DFT results

With a hydrogen-like model (on r2SCAN's band mass), we obtain for S on P's site in Ga3AlP4 (space group P-43m) (remark: a hydrogen-like estimate) a deepest defect transition level measured from the nearer of the VBM and CBM (HSE06) of 0.04 eV and an E_C − E_D for S (HSE06) of 0.04 eV.

Calculations on F on the O site (F_O) in rhombohedral perovskite BiAlO3 with a hydrogen-like model (on r2SCAN+rVV10's band mass) (remark: a hydrogen-like estimate) yield a deepest defect transition level measured from the nearer of the VBM and CBM (HSE06) of 0.00 eV and an impurity donor depth below the bottom of the conduction band with the HSE06 hybrid functional of 0.00 eV.

With a hydrogen-like model (on r2SCAN+rVV10's band mass), we obtain for Br on the Se site (Br_Se) in SbAsSe3 (space group Pnma) (remark: a hydrogen-like estimate) a deepest defect transition level measured from the nearer of the VBM and CBM (HSE06) of 0.00 eV and an E_C − E_D for Br (HSE06) of 0.00 eV.

Calculations on F on O's site in Dy2O3 (space group Ia-3) with the study of a defect in HSE06 (with r2SCAN's lattice and size correction) (remark: 4f levels left out) yield a deepest defect transition level measured from the nearer of the VBM and CBM (HSE06) of 0.45 eV and an impurity donor depth below the bottom of the conduction band with the HSE06 hybrid functional of 0.45 eV.

Calculations on Hf on Ga's site in ScGa7N8 (space group Cm) with a hydrogen-like model (on r2SCAN's band mass) (remark: a hydrogen-like estimate) yield a deepest defect transition level measured from the nearer of the VBM and CBM (HSE06) of 0.03 eV and an E_C − E_D for Hf (HSE06) of 0.03 eV.

With the study of a defect in HSE06 (with r2SCAN's lattice and size correction), we obtain for interstitial Sc in tetragonal LaVO4 (space group I41/amd) a deepest defect transition level measured from the nearer of the VBM and CBM (HSE06) of 2.19 eV.

Calculations on a La interstitial (La_i) in NdSb3Se6 (space group P21/m) with the study of a defect in HSE06 (with r2SCAN+rVV10's lattice and size correction) (remark: 4f levels left out) yield a deepest defect transition level measured from the nearer of the VBM and CBM (HSE06) of 0.11 eV.

With the study of a defect in HSE06 (with r2SCAN's lattice and size correction), we obtain for Ni on Sn's site in Be2Sn2AsP3 (space group C2) a deepest defect transition level measured from the nearer of the VBM and CBM (HSE06) of 0.62 eV.

Calculations on Cl on the Te site (Cl_Te) in Cd2ZnTe2Se (space group Cmc21) with a hydrogen-like model (on r2SCAN's band mass) (remark: a hydrogen-like estimate) yield a deepest defect transition level measured from the nearer of the VBM and CBM (HSE06) of 0.01 eV and an E_C − E_D for Cl (HSE06) of 0.01 eV.

Calculations on a Be interstitial (Be_i) in monoclinic SrNb2O6 with the study of a defect in HSE06 (with r2SCAN's lattice and size correction) yield a deepest defect transition level measured from the nearer of the VBM and CBM (HSE06) of 0.53 eV.

Calculations on Cl on S's site in Ga2GeS (space group I-42d) with a hydrogen-like model (on r2SCAN's band mass) (remark: a hydrogen-like estimate) yield a deepest defect transition level measured from the nearer of the VBM and CBM (HSE06) of 0.01 eV and an E_C − E_D for Cl (HSE06) of 0.01 eV.

Calculations on Sb on the Ca site (Sb_Ca) in CaGa2O4 (space group Pna21) with the study of a defect in HSE06 (with r2SCAN's lattice and size correction) yield a deepest defect transition level measured from the nearer of the VBM and CBM (HSE06) of 1.63 eV.

Calculations on Sb on the Ca site (Sb_Ca) in Ca4ZrN4 (space group P-1) with the study of a defect in HSE06 (with r2SCAN's lattice and size correction) yield a deepest defect transition level measured from the nearer of the VBM and CBM (HSE06) of 0.91 eV.

Calculations on Ba on K's site in KYRuH6 (space group F-43m) with a hydrogen-like model (on r2SCAN's band mass) (remark: a hydrogen-like estimate) yield a deepest defect transition level measured from the nearer of the VBM and CBM (HSE06) of 0.04 eV and an impurity donor depth below the bottom of the conduction band with the HSE06 hybrid functional of 0.04 eV.

With a hydrogen-like model (on r2SCAN's band mass), we obtain for Hf on the In site (Hf_In) in ZnIn2SnSb4 (space group I-42m) (remark: a hydrogen-like estimate) a deepest defect transition level measured from the nearer of the VBM and CBM (HSE06) of 0.00 eV and an E_C − E_D for Hf (HSE06) of 0.00 eV.

With the study of a defect in HSE06 (with r2SCAN+rVV10's lattice and size correction), we obtain for Zr on the Al site (Zr_Al) in ordered AlSb0.25As0.75 (space group P-43m) a deepest defect transition level measured from the nearer of the VBM and CBM (HSE06) of 0.17 eV and an E_C − E_D for Zr (HSE06) of 0.17 eV.

With the study of a defect in HSE06 (on r2SCAN's structures), we obtain for F on the O site (F_O) in Rb2U2O7 (space group P21/c) a deepest defect transition level measured from the nearer of the VBM and CBM (HSE06) of 1.47 eV and an impurity donor depth below the bottom of the conduction band with the HSE06 hybrid functional of 1.47 eV.

Calculations on Sr on the Na site (Sr_Na) in NaCaIrH6 (space group F-43m) with a hydrogen-like model (on r2SCAN's band mass) (remark: a hydrogen-like estimate) yield a deepest defect transition level measured from the nearer of the VBM and CBM (HSE06) of 0.11 eV and an impurity donor depth below the bottom of the conduction band with the HSE06 hybrid functional of 0.11 eV.

Calculations on F on the O site (F_O) in BaTi6O13 (space group P-1) with the study of a defect in HSE06 (with r2SCAN's lattice and size correction) yield a deepest defect transition level measured from the nearer of the VBM and CBM (HSE06) of 0.65 eV and an impurity donor depth below the bottom of the conduction band with the HSE06 hybrid functional of 0.65 eV.

Calculations on Sb on the Zn site (Sb_Zn) in ordered Mg0.75Zn0.25O (space group Pm-3m) with the study of a defect in HSE06 (with r2SCAN's lattice and size correction) yield a deepest defect transition level measured from the nearer of the VBM and CBM (HSE06) of 1.70 eV.

With a hydrogen-like model (on r2SCAN+rVV10's band mass), we obtain for Ge on the In site (Ge_In) in ordered InSb0.75As0.25 (space group P-43m) (remark: a hydrogen-like estimate) a deepest defect transition level measured from the nearer of the VBM and CBM (HSE06) of 0.00 eV and an E_C − E_D for Ge (HSE06) of 0.00 eV.

With a hydrogen-like model (on r2SCAN's band mass), we obtain for Hf on the Ga site (Hf_Ga) in BaGa4O7 (space group C2/c) (remark: a hydrogen-like estimate) a deepest defect transition level measured from the nearer of the VBM and CBM (HSE06) of 0.06 eV and an E_C − E_D for Hf (HSE06) of 0.06 eV.

Calculations on Ta on the Y site (Ta_Y) in monoclinic Y2MoO6 with the study of a defect in HSE06 (with r2SCAN's lattice and size correction) yield a deepest defect transition level measured from the nearer of the VBM and CBM (HSE06) of 0.82 eV.

With the study of a defect in HSE06 (with r2SCAN's lattice and size correction), we obtain for La on the Ca site (La_Ca) in rock salt CaO a deepest defect transition level measured from the nearer of the VBM and CBM (HSE06) of 0.08 eV and an impurity donor depth below the bottom of the conduction band with the HSE06 hybrid functional of 0.08 eV.

Calculations on Li on the Mo site (Li_Mo) in layered hexagonal MgMoN2 with the study of a defect in HSE06 (with r2SCAN's lattice and size correction) yield a deepest defect transition level measured from the nearer of the VBM and CBM (HSE06) of 0.55 eV.

Calculations on a Mg interstitial (Mg_i) in ordered LiTa0.5Nb0.5O3 (space group R3) with the study of a defect in HSE06 (with r2SCAN's lattice and size correction) yield a deepest defect transition level measured from the nearer of the VBM and CBM (HSE06) of 0.74 eV.

Calculations on Cl on the S site (Cl_S) in TlBS2 (space group R-3m) with a hydrogen-like model (on r2SCAN+rVV10's band mass) (remark: a hydrogen-like estimate) yield a deepest defect transition level measured from the nearer of the VBM and CBM (HSE06) of 0.12 eV and an impurity donor depth below the bottom of the conduction band with the HSE06 hybrid functional of 0.12 eV.

Calculations on Zr on the Ga site (Zr_Ga) in ordered Ga1.5Al0.5O3 (space group P-1) with a hydrogen-like model (on r2SCAN's band mass) (remark: a hydrogen-like estimate) yield a deepest defect transition level measured from the nearer of the VBM and CBM (HSE06) of 0.04 eV and an E_C − E_D for Zr (HSE06) of 0.04 eV.

With the study of a defect in HSE06 (with r2SCAN+rVV10's lattice and size correction), we obtain for Cl on the S site (Cl_S) in LiBS2 (space group I-42d) a deepest defect transition level measured from the nearer of the VBM and CBM (HSE06) of 0.82 eV and an impurity donor depth below the bottom of the conduction band with the HSE06 hybrid functional of 0.82 eV.

With the study of a defect in HSE06 (with r2SCAN+rVV10's lattice and size correction), we obtain for Hf on the Ga site (Hf_Ga) in ordered Ga0.875Al0.125Sb (space group F-43m) a deepest defect transition level measured from the nearer of the VBM and CBM (HSE06) of 0.20 eV and an E_C − E_D for Hf (HSE06) of 0.20 eV.

Calculations on an Al interstitial (Al_i) in CdGa4Sb4S (space group R3m) with the study of a defect in HSE06 (with r2SCAN+rVV10's lattice and size correction) yield a deepest defect transition level measured from the nearer of the VBM and CBM (HSE06) of 0.04 eV.

Calculations on Hf on the Bi site (Hf_Bi) in Bi2GeTe4 (space group R-3m) with a hydrogen-like model (on r2SCAN+rVV10's band mass) (remark: a hydrogen-like estimate) yield a deepest defect transition level measured from the nearer of the VBM and CBM (HSE06) of 0.00 eV and an E_C − E_D for Hf (HSE06) of 0.00 eV.